DFT results

compound & symmetry & case & functional & remark & result \\
\hline
Al3 Os2 & No. 139 & - & r2SCAN + spin-orbit coupling + Boltzmann transport & the same calculation in r2SCAN missed its lab check & a-axis phonon-limited resistivity at 373 K 20.0 μΩ·cm; c-axis phonon-limited resistivity at 373 K 82.8 μΩ·cm; ρ_ph,avg at 373 K (average over directions) 26.7 μΩ·cm \\
reactant complex of the gas-phase ligand exchange Mo(N(CH3)2)4 + Al(CH3)2Cl → Mo(N(CH3)2)3Cl + Al(N(CH3)2)(CH3)2 & - & singlet & ωB97X-V & - & Al–N distance (bond formed in the reaction) 1.96 Å; Mayer bond order of the new Al–N bond made by the reaction 0.54 \\
(100) iron monoaluminide surface & No. 221 & 17.0 Å slab, relaxed in the 1×1 cell, cut between atomic planes 1.42 Å apart, with Fe outermost on one side and Al on the other, on the side cut with Fe outermost, for the Al atom 1.39 Å below the outermost atom & r2SCAN & a lower, probably false magnetic state was set aside & z − z_bulk (z along the outward surface normal) -0.05 Å; magnitude of the lateral shift from the unrelaxed bulk position 0.00 Å; Bader effective charge Q 1.91 e; nearest Al–Fe separation 2.441 Å \\
wurtzite Al0.67Sc0.33N with Y on 8.33% of the cation sites & - & (0001) film at +2% biaxial strain, one quasi-random Al28Sc16Y4N48 cell & r2SCAN+rVV10 & - & V per cation 24.30 Å3; axial ratio c/a 1.437; ū (cell-averaged internal parameter) 0.4142; (σ_xx + σ_yy)/2 with z along the plane normal, tensile positive 4.4 GPa \\
Ga7 Rb1 & No. 166 & r2SCAN structure & r2SCAN + spin-orbit coupling & - & ballistic conductance per unit area across the (0001) plane 0.0524 ×10¹⁵ S/m²; ballistic conductance per unit area across the (10-10) plane 0.184 ×10¹⁵ S/m²; ballistic conductance per unit area across the (11-20) plane 0.186 ×10¹⁵ S/m²; ballistic conductance per unit area across the (10-11) plane 0.180 ×10¹⁵ S/m² \\
wurtzite-structure Al0.67Sc0.33N with 8.33% of its cation sites occupied by Ga & - & (0001) film at -3% biaxial strain, one quasi-random Al28Sc16Ga4N48 cell, uniform polarization reversal through the layered hexagonal structure & r2SCAN & - & P_s along c (ΔP/2) 129.6 μC cm⁻² \\
H interstitial near the amorphous Al2O3/amorphous SiO2 interface & - & 0.3 Å into the amorphous SiO2 from interface 2, bonded to 1 O at charge +1, bonded to 1 Al at charge -1 & HSE06 & one site in one model & net spin magnetic moment in charge state -1 0.00 Bohr magnetons; d_min of the H atom (bond to Al, q = -1) 1.625 Å; intrinsic atomic orbital (IAO) partial charge of H in charge state -1 -0.28 e \\
r-TiO2 (rutile phase) & - & (101) film strained 50% of the way to the lattice of WO2, space group P1, the ideal rutile cell's axes, single domain at 0 K and fixed strain & PBEsol & the same calculation in r2SCAN+rVV10 missed its lab check; the field probably drives it into or near another form; r2SCAN+rVV10 missed a lab check of how strain shifts anatase's soft mode; undoped rutile TiO2 comes out much too soft & induced polarization along the film normal at E = 1 MV/cm (softer bias polarity) 38.95 μC cm⁻²; out-of-plane energy storage density at 1 MV/cm (softer polarity) 19.32 J/cm³ \\
graphite(0001) surface & - & one impact of a neutral 5 eV Ar atom, incident at 45° from the normal, on a line that passes 1.26 Å from C at the top and 0.43 Å from C at the top, slab at 0 K & r2SCAN molecular dynamics & not checked against measurements; one trajectory, not a mean & final polar angle of the scattered Ar atom relative to the surface normal 59 °; scattering angle of reflected Ar relative to the incident direction 76 ° \\
acid dissociation [Co(OH)3(H2O)3] ⇌ [Co(OH)4(H2O)2]⁻ + H⁺ in water & - & - & PBE0-D3(BJ)/SMD//B3LYP-D4 with no outer waters and a literature proton hydration energy & the same calculation in ωB97M-V/SMD missed its lab check; the method's mean absolute error on like measurements is 4.1 log units & pKa value at 25 °C 13.6 \\
indium gallium zinc oxide & No. 10 & oxygen–silicon defect pair (O_i–Si_Ga), Ga and Zn ordered in rows, charge +1, C1 but nearly Cs symmetry, local vibrational mode: the 3rd highest of 4 & r2SCAN & its lab check passed, but had no case like this & harmonic wavenumber 793 cm-1; harmonic LVM frequency ω with ³⁰Si instead of ²⁸Si as the defect Si atom 783 cm-1 \\
amorphous Ga-Zn-O with Ga:Zn = 2:1 & - & Zn atom (neighbours O at 1.90, 1.97, 1.98 and 2.01 Å; nearest metal Ga at 3.07 Å; 4.41 Å from the defect) at an O vacancy (charge +1; the missing O was bonded to 2 Ga and 1 Zn; nearest metals Ga at 1.6 Å, Zn at 2.0 Å, Ga at 2.5 Å, Zn at 2.9 Å and Ga at 3.1 Å) & LAK on r2SCAN geometries & not checked against measurements; a learned potential made the glass; the isotropic part lacks core polarization; this form is never the stable one in HSE06 & Fermi contact term a_iso for ⁶⁷Zn 12.6 MHz; principal ⁶⁷Zn hyperfine coupling constant of smallest magnitude 12.0 MHz; ⁶⁷Zn hyperfine principal value (intermediate in magnitude) 12.3 MHz; largest-magnitude principal value of the ⁶⁷Zn hyperfine tensor 13.6 MHz \\